DFT results

Crystal	Space group	Functional	In4GaAs5–In4GaSb5 mixing energy (Imm2 endmembers as reference) [meV per atom]
ordered In0.8Ga0.2Sb0.8As0.2	Imm2	LDA	18.46